We ran DFT-PBEsol on CoAsO3 (R3c) (+1% biaxial strain in the (0001) plane) and found that its strain along the (0001) plane normal is -0.930 %. We ran DFT-PBE on Nb3N2 (R-3m) (+3% biaxial strain in the (0001) plane) and found that its strain along the (0001) plane normal is -2.695 %. We ran DFT-PBEsol on Hf2CN (R-3m) (+1% biaxial strain in the (0001) plane) and found that its strain along the (0001) plane normal is -0.606 %. We ran DFT-PBE on wurtzite MgTe (P63mc) (-0.5% biaxial strain in the (0001) plane) and found that its strain along the (0001) plane normal is 0.415 %. We ran DFT-PBEsol on Al2NP (R3m) (-3% biaxial strain in the (0001) plane) and found that its strain along the (0001) plane normal is 1.904 %. We ran PBE+D3(BJ) on Nb4SSe7 (P3m1) (-1% biaxial strain in the (0001) plane) and found that its strain along the (0001) plane normal is 0.391 %. We ran DFT-PBEsol on Co8Nb3Ta (R3m) (+3% biaxial strain in the (0001) plane) and found that its strain along the (0001) plane normal is -1.927 %. We ran DFT (LDA) on 4H-ZnS (+0.5% biaxial strain in the (0001) plane) and found that its strain along the (0001) plane normal is -0.326 %. We ran DFT-PBEsol on NbTaLi2O6 (R-3) (+2% biaxial strain in the (0001) plane) and found that its strain along the (0001) plane normal is -1.417 %. When TaLaMg2O6 (R-3) (-1% biaxial strain in the (0001) plane) is calculated with DFT-PBEsol, the strain along the (0001) plane normal is 0.724 %. We ran DFT-PBE on Pd6Ge2Si (P-62m) (+1.2% biaxial strain in the (0001) plane) and found that its strain along the (0001) plane normal is -1.788 %. When FeMnTe2 (P-3m1) (+1% biaxial strain in the (0001) plane) is calculated with DFT-PBEsol, the strain along the (0001) plane normal is -0.767 %. When In4GaP3Sb2 (R3m) (+1.5% biaxial strain in the (0001) plane) is calculated with DFT-PBEsol, the strain along the (0001) plane normal is -0.859 %. We ran DFT (LDA) on MnPtGa (P63/mmc) (-1.6% biaxial strain in the (0001) plane) and found that its strain along the (0001) plane normal is 1.325 %. We ran DFT-PBEsol on Hg2SSe (P3m1) (+1.2% biaxial strain in the (0001) plane) and found that its strain along the (0001) plane normal is -1.087 %. When HgCdAsI (R3m) (-3% biaxial strain in the (0001) plane) is calculated with DFT (LDA), the strain along the (0001) plane normal is 2.076 %. When Mo2SSe3 (P-3m1) (-0.8% biaxial strain in the (0001) plane) is calculated with PBE+D3(BJ), the strain along the (0001) plane normal is 0.322 %. We ran PBE+D3(BJ) on Mo2W2S3Se5 (P3m1) (+0.8% biaxial strain in the (0001) plane) and found that its strain along the (0001) plane normal is -0.300 %. When Cu2NiCo2 (R3m) (-1% biaxial strain in the (0001) plane) is calculated with DFT-PBEsol, the strain along the (0001) plane normal is 0.609 %. When PbSiGe2 (P3m1) (+1% biaxial strain in the (0001) plane) is calculated with DFT-PBEsol, the strain along the (0001) plane normal is -0.457 %. When Ga2InScO6 (R3) (+0.8% biaxial strain in the (0001) plane) is calculated with DFT-PBE, the strain along the (0001) plane normal is -0.677 %. When ZnMgSSe (P3m1) (+3% biaxial strain in the (0001) plane) is calculated with DFT-PBE, the strain along the (0001) plane normal is -2.045 %. We ran PBE+D3(BJ) on Mo3WS3Se5 (P3m1) (-2.4% biaxial strain in the (0001) plane) and found that its strain along the (0001) plane normal is 0.936 %. We ran DFT-PBEsol on Cd2SeTe (R-3m) (+1.2% biaxial strain in the (0001) plane) and found that its strain along the (0001) plane normal is -1.277 %. When SnEuN2 (P3m1) (+0.8% biaxial strain in the (0001) plane) is calculated with DFT-PBE, the strain along the (0001) plane normal is -0.988 %. When MoN (P6_3/mmc) (+1% biaxial strain in the (0001) plane) is calculated with DFT-PBEsol, the strain along the (0001) plane normal is -0.516 %. When CuK5Se3 (P-62m) (-1.5% biaxial strain in the (0001) plane) is calculated with DFT-PBEsol, the strain along the (0001) plane normal is 0.097 %. We ran DFT-PBEsol on wurtzite AlSb (-3% biaxial strain in the (0001) plane) and found that its strain along the (0001) plane normal is 1.598 %. When GaInSSe (P3m1) (+1.2% biaxial strain in the (0001) plane) is calculated with PBE+D3(BJ), the strain along the (0001) plane normal is -0.786 %. We ran PBE+D3(BJ) on WSSe (P-3m1) (-1.5% biaxial strain in the (0001) plane) and found that its strain along the (0001) plane normal is 0.537 %. We ran DFT-PBE on Ti2Mo5CrN8 (P3m1) (+2% biaxial strain in the (0001) plane) and found that its strain along the (0001) plane normal is -1.105 %. When InGaSeTe (R3m) (-1% biaxial strain in the (0001) plane) is calculated with PBE+D3(BJ), the strain along the (0001) plane normal is 0.771 %.